Computed values

According to DD-r²SCAN, a defect pair of a magnesium dopant on a hafnium site and a titanium dopant on a hafnium site (MgHf–TiHf) in monoclinic HfO2 (space group P2_1/c) (net spin 0 μB at charge 0 and 1 μB at charge -1, in a metastable form at charge -1) (remark: one charge is never the lowest (negative U)) has a (0/-) acceptor level above the valence band of 4.03 eV and a (0/-) acceptor level below the conduction band of 2.55 eV.
According to r²SCAN with HSE06 band edges, Rh on W's site in WO3 (space group P21/c) (remark: less sure for a partly filled d or f shell; the host's gap is unsure) has a (3+/+) transition level above the valence band of 0.74 eV, a (3+/+) transition level below the conduction band of 2.37 eV, a (+/0) donor level above the valence band of 0.87 eV, a (+/0) donor level below the conduction band of 2.24 eV, a (0/-) acceptor level above the valence band of 1.30 eV and a (0/-) acceptor level below the conduction band of 1.81 eV.
According to DD-r²SCAN, a defect pair of a calcium dopant on a gallium site and a germanium dopant on a gallium site (CaGa–GeGa) in beta-Ga2O3 (in its lowest form at each charge) (remark: not checked against measurements) has a (+/0) donor level above the valence band of 1.26 eV, a pressure coefficient of the (+1/0) charge transition level with respect to the valence band edge of -6 meV/GPa and a pressure coefficient of the energy separation from the (+1/0) level up to the CBM of 51 meV/GPa.
At the r²SCAN+rVV10 level, isolated Sn adatom on an unsupported 1T-PtSe2 monolayer (remark: such values missed their lab check) shows a (0/-) acceptor level above the valence band of 1.62 eV, a (0/-) acceptor level below the conduction band of -0.04 eV and a (0/-1) transition level referenced to vacuum of -4.33 eV.
According to HSE06 on r²SCAN geometries, a-SiOₓ with x = 1.5 and one extra Rh atom (mean over cells' lowest sites) (remark: not checked against measurements; the glass is a bond-switching model) has a (+/0) donor level above the valence band of 1.87 eV and a (0/-) acceptor level above the valence band of 2.04 eV.
At the PBEsol on r²SCAN geometries level, Ta_i in CDO (SiCOH), CH3/Si = 2/3 (mean over cells' lowest sites) (remark: not checked against measurements; the glass is a bond-switching model) shows a (2+/+) double donor level above the valence band of 1.19 eV and a (+/0) donor level above the valence band of 3.25 eV.
According to G0W0@r²SCAN + r²SCAN relaxation energies, a palladium dopant on a silicon site (PdSi) in ZrSiO4 (space group I4_1/amd) (remark: less sure for a partly filled d or f shell; an unsure finite-size correction; the host's gap may be too narrow; not converged with the cell's size; not checked against measurements) has a (3-/4-) transition level above the valence band of 5.71 eV.
According to r2SCAN, F on O's site next to Sn on Si's site in alpha-quartz SiO2 (space group P3221) (net spin 1 μB at charge 0 and 0 μB at charge -1, in a metastable form at charge 0) (remark: it has rearranged away from the named sites; this method missed its lab check) has a (0/-) acceptor level above the valence band of 3.41 eV and a (0/-) acceptor level below the conduction band of 3.20 eV.